Task: estimate the DFT (r2SCAN) result for LaLuY2O6 in Cm.
Answer: average distance from La to its 7 nearest neighbors 2.488 angstrom and average distance from Lu to its 7 nearest neighbors 2.350 angstrom